Simulation summary

## Ga1 Ni1 Sn1 (F-43m)
GGA-PBEsol results
C<sub>44</sub>: 42.98 GPa
unscreened plasma energy averaged over polarisation directions: 7.190 eV
(ρλ)_avg over directions: 9.844 10⁻¹⁶ Ω m²
ν<sub>H</sub>: 0.319
longitudinal acoustic velocity (polycrystalline average): 4.494 km/s
polycrystalline transverse sound velocity: 2.317 km/s

## Bi1 La2 O2 P1 Pd2 (P4mm)
SevenNet-0 (machine-learned potential) results
remark: doubtful: it relaxed to a cell whose proportions differ from the given one's by over 8%
C<sub>44</sub>: 16.25 GPa
ν<sub>H</sub>: 0.330
longitudinal acoustic velocity (polycrystalline average): 3.366 km/s
polycrystalline transverse sound velocity: 1.694 km/s
Debye temperature (elastic): 205.6 K

## La2MgCd (P4/mmm)
PET-OMat-S (machine-learned potential) results
C<sub>44</sub>: 31.09 GPa
ν<sub>H</sub>: 0.328

## stannite Cu<sub>2</sub>HgGeTe<sub>4</sub>
SevenNet-0 (machine-learned potential) results
C<sub>44</sub>: 15.16 GPa
ν<sub>H</sub>: 0.394
longitudinal acoustic velocity (polycrystalline average): 3.218 km/s
polycrystalline transverse sound velocity: 1.346 km/s
Debye temperature (elastic): 146.6 K

## Au9 Li1 Pt2 (P-3m1)
MACE-MPA-0 (machine-learned potential) results
C<sub>44</sub>: 24.49 GPa
ν<sub>H</sub>: 0.395
longitudinal acoustic velocity (polycrystalline average): 3.180 km/s
polycrystalline transverse sound velocity: 1.325 km/s
Debye temperature (elastic): 172.4 K

## Cu1 Hf1 P1 Si1 (P4/nmm)
PET-OMAD-S (machine-learned potential) results
C<sub>44</sub>: 84.92 GPa
ν<sub>H</sub>: 0.255
longitudinal acoustic velocity (polycrystalline average): 5.494 km/s
polycrystalline transverse sound velocity: 3.150 km/s
Debye temperature (elastic): 426.4 K

## Cu1 Ga1 Mg1 (P-62m)
PET-OMat-S (machine-learned potential) results
C<sub>44</sub>: 34.43 GPa
ν<sub>H</sub>: 0.346
longitudinal acoustic velocity (polycrystalline average): 4.456 km/s
polycrystalline transverse sound velocity: 2.161 km/s
Debye temperature (elastic): 284.6 K

## Ni3 Si2 Zr1 (P6/mmm)
PET-OMat-S (machine-learned potential) results
C<sub>44</sub>: 86.29 GPa
ν<sub>H</sub>: 0.308
longitudinal acoustic velocity (polycrystalline average): 6.511 km/s
polycrystalline transverse sound velocity: 3.430 km/s
Debye temperature (elastic): 484.1 K

## B2 C1 Te1 (I-42d)
GGA-PBEsol results
C<sub>44</sub>: 173.6 GPa
ν<sub>H</sub>: 0.177
longitudinal acoustic velocity (polycrystalline average): 7.855 km/s
polycrystalline transverse sound velocity: 4.920 km/s
Debye temperature (elastic): 718.4 K

## Al3 As2 Ga3 Sb4 (P3m1)
PET-OMat-S (machine-learned potential) results
C<sub>44</sub>: 27.26 GPa
ν<sub>H</sub>: 0.248
H<sub>V</sub> (empirical estimate): 4.652 GPa
longitudinal acoustic velocity (polycrystalline average): 4.463 km/s
polycrystalline transverse sound velocity: 2.585 km/s
Debye temperature (elastic): 281.9 K

## Ca1 Ga1 Ge1 Pd1 (R3m)
PET-MAD-S 1.6 (machine-learned potential) results
C<sub>44</sub>: 26.40 GPa
ν<sub>H</sub>: 0.340
longitudinal acoustic velocity (polycrystalline average): 4.216 km/s
polycrystalline transverse sound velocity: 2.077 km/s
Debye temperature (elastic): 252.7 K

## HfRuCoSi (F-43m)
HSEsol results
C<sub>44</sub>: 101.6 GPa
largest on-site spin moment: 1.411 μ_B
ν<sub>H</sub>: 0.322
longitudinal acoustic velocity (polycrystalline average): 5.523 km/s
polycrystalline transverse sound velocity: 2.831 km/s
Debye temperature (elastic): 394.6 K

## CaZnSi (I41md)
SevenNet-l3i5 (machine-learned potential) results
C<sub>44</sub>: 23.93 GPa
ν<sub>H</sub>: 0.309
longitudinal acoustic velocity (polycrystalline average): 5.249 km/s
polycrystalline transverse sound velocity: 2.758 km/s
Debye temperature (elastic): 330.0 K

## Pb2Sn2SeTe3 (R3m)
MACE-MPA-0 (machine-learned potential) results
C<sub>44</sub>: 17.50 GPa
ν<sub>H</sub>: 0.295
longitudinal acoustic velocity (polycrystalline average): 2.728 km/s
polycrystalline transverse sound velocity: 1.471 km/s
Debye temperature (elastic): 152.7 K

## As1 Au1 Ca1 Sr1 (F-43m)
HSE results
C<sub>44</sub>: 18.00 GPa
ν<sub>H</sub>: 0.266
longitudinal acoustic velocity (polycrystalline average): 3.617 km/s
polycrystalline transverse sound velocity: 2.042 km/s
Debye temperature (elastic): 228.4 K

## ZrTi3Ge2 (I4mm)
PET-MAD-S 1.6 (machine-learned potential) results
C<sub>44</sub>: 63.69 GPa
ν<sub>H</sub>: 0.281

## Fr1 Lu1 S2 (P6<sub>3</sub>/mmc)
PET-MAD-S 1.6 (machine-learned potential) results
C<sub>44</sub>: 17.73 GPa
ν<sub>H</sub>: 0.262
longitudinal acoustic velocity (polycrystalline average): 3.414 km/s
polycrystalline transverse sound velocity: 1.938 km/s
Debye temperature (elastic): 209.6 K

## O6 Rb4 S1 Se1 (P3m1)
GGA-PBEsol results
C<sub>44</sub>: 4.58 GPa
highest phonon frequency at q = 0 for the cell used in the calculation: 932.0 cm^-1
ν<sub>H</sub>: 0.371
longitudinal acoustic velocity (polycrystalline average): 3.106 km/s
polycrystalline transverse sound velocity: 1.406 km/s
Debye temperature (elastic): 171.8 K

## Ir1 Si1 Ta1 (F-43m)
GGA-PBEsol results
C<sub>44</sub>: 111.0 GPa
ν<sub>H</sub>: 0.327
longitudinal acoustic velocity (polycrystalline average): 5.191 km/s
polycrystalline transverse sound velocity: 2.634 km/s
Debye temperature (elastic): 341.1 K

## Al1 C2 Ti5 (P-6m2)
PET-OMAD-S (machine-learned potential) results
C<sub>44</sub>: 63.24 GPa
ν<sub>H</sub>: 0.244
longitudinal acoustic velocity (polycrystalline average): 7.268 km/s
polycrystalline transverse sound velocity: 4.228 km/s
Debye temperature (elastic): 583.1 K

## MoTaAlC (P63mc)
PET-OMat-S (machine-learned potential) results
C<sub>44</sub>: 123.7 GPa
ν<sub>H</sub>: 0.261
longitudinal acoustic velocity (polycrystalline average): 5.781 km/s
polycrystalline transverse sound velocity: 3.289 km/s
Debye temperature (elastic): 451.0 K

## As1 Cd1 Sc1 Se1 (R3m)
PET-OMat-S (machine-learned potential) results
C<sub>44</sub>: 8.27 GPa
ν<sub>H</sub>: 0.414
longitudinal acoustic velocity (polycrystalline average): 3.764 km/s
polycrystalline transverse sound velocity: 1.444 km/s
Debye temperature (elastic): 158.1 K

## Ga5 In1 P6 (P31m)
PET-OMAD-S (machine-learned potential) results
C<sub>44</sub>: 36.26 GPa
ν<sub>H</sub>: 0.268
H<sub>V</sub> (empirical estimate): 6.272 GPa
longitudinal acoustic velocity (polycrystalline average): 5.527 km/s
polycrystalline transverse sound velocity: 3.110 km/s
Debye temperature (elastic): 373.9 K

## K1 O1 Sb1 Sr2 (P4/mmm)
MACE-MPA-0 (machine-learned potential) results
C<sub>44</sub>: 25.38 GPa
ν<sub>H</sub>: 0.233
longitudinal acoustic velocity (polycrystalline average): 4.364 km/s
polycrystalline transverse sound velocity: 2.575 km/s
Debye temperature (elastic): 281.7 K

## Cd2 Mg1 Se3 (P-3m1)
GGA-PBEsol results
C<sub>44</sub>: 37.16 GPa
ν<sub>H</sub>: 0.282
longitudinal acoustic velocity (polycrystalline average): 4.328 km/s
polycrystalline transverse sound velocity: 2.385 km/s
Debye temperature (elastic): 283.4 K

## Al2 In3 N2 P3 (R3m)
GGA-PBEsol results
C<sub>44</sub>: 34.08 GPa
ν<sub>H</sub>: 0.312
H<sub>V</sub> (empirical estimate): 5.986 GPa
longitudinal acoustic velocity (polycrystalline average): 5.676 km/s
polycrystalline transverse sound velocity: 2.965 km/s
Debye temperature (elastic): 369.3 K

## Br1 Ge1 Sr1 (R-3m)
PET-MAD-S 1.6 (machine-learned potential) results
C<sub>44</sub>: 6.76 GPa
ν<sub>H</sub>: 0.257
longitudinal acoustic velocity (polycrystalline average): 2.801 km/s
polycrystalline transverse sound velocity: 1.601 km/s
Debye temperature (elastic): 168.8 K

## Sc1 Y1 Zr1 (I4mm)
SevenNet-l3i5 (machine-learned potential) results
C<sub>44</sub>: 14.43 GPa
ν<sub>H</sub>: 0.398
longitudinal acoustic velocity (polycrystalline average): 4.088 km/s
polycrystalline transverse sound velocity: 1.682 km/s
Debye temperature (elastic): 190.3 K

## As4 Be1 Cd1 Sn2 (I-4)
PET-OMat-S+D3(BJ) (machine-learned potential) results
C<sub>44</sub>: 37.20 GPa
ν<sub>H</sub>: 0.297
longitudinal acoustic velocity (polycrystalline average): 4.194 km/s
polycrystalline transverse sound velocity: 2.255 km/s
Debye temperature (elastic): 256.7 K

## Ba2 Pt1 Se1 (R-3m)
PET-OMat-S+D3(BJ) (machine-learned potential) results
C<sub>44</sub>: 30.59 GPa
ν<sub>H</sub>: 0.289
longitudinal acoustic velocity (polycrystalline average): 3.146 km/s
polycrystalline transverse sound velocity: 1.714 km/s
Debye temperature (elastic): 175.1 K

## C4 Sn3 Ti1 (R3m)
PET-OMat-S (machine-learned potential) results
C<sub>44</sub>: 51.40 GPa
ν<sub>H</sub>: 0.272
longitudinal acoustic velocity (polycrystalline average): 6.083 km/s
polycrystalline transverse sound velocity: 3.404 km/s
Debye temperature (elastic): 451.2 K

## Ga4 In2 P3 Sb3 (P3m1)
GGA-PBEsol results
C<sub>44</sub>: 27.05 GPa
ν<sub>H</sub>: 0.281
H<sub>V</sub> (empirical estimate): 4.489 GPa
longitudinal acoustic velocity (polycrystalline average): 4.362 km/s
polycrystalline transverse sound velocity: 2.405 km/s
Debye temperature (elastic): 269.3 K